Simulation summary

| compound | symmetry | case | functional | remark | result |
|---|---|---|---|---|---|
| Ga₂MoTi₃ | P4/mmm | (110) slab, 11.3 Å thick | r²SCAN+SOC | - | surface energy per unit area 1.98 J/m^2 |
| Al₂Ga₄P₅As | P3m1 | neutral Ga vacancy (site 2 of 4), 36-atom supercell | optPBE-vdW | doubtful | theoretical largest Eg near the Fermi energy 0.796 eV |
| GaTl₈ | C2/m | - | DFT-HSE06 | - | mean density of states in a window of roughly ±0.4 eV centred on EF 0.417 states/eV per atom |
| HfCu₂Se₃ | P2₁/m | two-dimensional (2D) nanosheet, 2-layer stack | DFT (LDA) | - | electron affinity (EA) 4.70 eV |
| Al₂FeLiO₆ | C2/m | - | DFT-r2SCAN | not the ground state | volume 10.0 Å³/atom |
| Ti3Co2Ga3 | P31m | neutral Ga vacancy, 24-atom cell, from the pure elements | MACE-MPA-0 (machine-learned potential) | - | defect formation enthalpy ΔHf 2.31 eV |
| TlGaF6 | R-3 | Zn substituting for Ga, 1 in 4 | DFT-r2SCAN | - | total spin magnetic moment of the cell 1 μ_B; max. atomic spin moment ms 0.247 μ_B |
| Al₄CoRh₂Ir | R3̄m | (101̄0) slab, 4.8 Å thick | r²SCAN+rVV10 | - | mean density of states in a window of roughly ±0.2 eV centred on EF 0.466 states/eV per atom; spin polarization P close to the Fermi level -20.31 %; max. atomic spin moment ms 1.762 μ_B |